Calculations on the (110) facet of SrB₆ in No. 221 (8.9 Å thick film) with SevenNet-0+D3(BJ) (machine-learned potential) yield a surface energy of 2.64 J/m². Calculations on the (100) facet of Co₂Sb in No. 129 (9.3 Å thick film) with PBEsol yield a surface energy of 1.55 J/m². With SevenNet-0 (machine-learned potential), we obtain for the (100) surface of WMo5 in C2/m (3.8 Å film) a surface energy of 3.03 J/m². With PBE+D3, we obtain for the (11-20) surface of Na3Li3Sb2 in P3m1 (12.7 Å film) (remark: doubtful: it includes the strain energy of another functional's geometry) a surface energy of 0.48 J/m². With PBEsol, we obtain for the (010) surface of W2Mo in Fmmm (6.7 Å film) a surface energy of 3.48 J/m². With RPBE, we obtain for the (0001) facet of HfNi₃ in No. 194 (12.9 Å thick film) (remark: doubtful: it includes the strain energy of another functional's geometry) a surface energy of 1.82 J/m². With PBEsol, we obtain for the (010) facet of Ag₂CuSb in No. 31 (10.3 Å thick film) a surface energy of 0.53 J/m². With r²SCAN+rVV10, we obtain for the (001) facet of Ni₃Bi₄ in No. 12 (5.4 Å thick film) (remark: doubtful: it includes the strain energy of another functional's geometry) a surface energy of 0.37 J/m². With SCAN, we obtain for the (112̄0) facet of LiGaGe in No. 186 (4.2 Å thick film) (remark: doubtful: it includes the strain energy of another functional's geometry) a surface energy of 0.75 J/m². With RPBE, we obtain for the (010) facet of ordered NiSi₀.₅Ge₀.₅ in No. 26 (5.8 Å thick film) (remark: doubtful: it includes the strain energy of another functional's geometry) a surface energy of 1.67 J/m². Calculations on the (010) facet of PtPd₂Hg in No. 12 (7.3 Å thick film) with PBE yield a surface energy of 1.19 J/m². With PBE, we obtain for the (101̄0) facet of epsilon-TaN in No. 189 (15.1 Å thick film) a surface energy of 3.27 J/m². With AM05, we obtain for the (112̄0) facet of ordered In₀.₆Al₀.₄P in No. 160 (8.2 Å thick film) (remark: doubtful: it includes the strain energy of another functional's geometry) a surface energy of 0.69 J/m². With PBE, we obtain for the (11-20) surface of Ga2CS in R3m (8.8 Å film) a surface energy of 0.97 J/m². With PBEsol, we obtain for the (110) facet of VPtNi in No. 47 (4.3 Å thick film) a surface energy of 2.23 J/m². Calculations on the (001) facet of B1 ZrC (14.0 Å thick film) with MACE-MPA-0 (machine-learned potential) yield a surface energy of 2.08 J/m². In the lab, ZrC (Fm-3m) shows a mean surface energy of 0.9 J/m². With LDA, we obtain for the (111) facet of Au in No. 229 (9.4 Å thick film) (remark: doubtful: it includes the strain energy of another functional's geometry) a surface energy of 1.44 J/m². When Au (Fm-3m) is measured, the mean surface energy is 1.41 J/m² (at melting point, in vacuum, zero creep). Calculations on the (110) facet of delta-H₄NBr (5.6 Å thick film) with PET-OMAD-S+D3(BJ) (machine-learned potential) yield a surface energy of 0.27 J/m². With PBEsol, we obtain for the (112̄0) facet of delafossite AgInO₂ in No. 166 (6.6 Å thick film) a surface energy of 0.92 J/m². With RPBE, we obtain for the (101̄0) facet of Ru (9.4 Å thick film) (remark: doubtful: it includes the strain energy of another functional's geometry) a surface energy of 2.92 J/m². With r2SCAN, we obtain for the (010) facet of petříčekite (CuSe₂) (6.1 Å thick film) (remark: doubtful: it includes the strain energy of another functional's geometry) a surface energy of 0.16 J/m². With PBEsol, we obtain for the (110) facet of FeB in No. 141 (6.2 Å thick film) a surface energy of 2.53 J/m². With LDA, we obtain for the (0001) facet of Ni₂In₃ in No. 164 (5.3 Å thick film) (remark: doubtful: it includes the strain energy of another functional's geometry) a surface energy of 1.28 J/m². Calculations on the (110) facet of ordered Ba₀.₅Ca₀.₅Si₂ in No. 20 (13.0 Å thick film) with PET-OMAD-S (machine-learned potential) yield a surface energy of 0.65 J/m².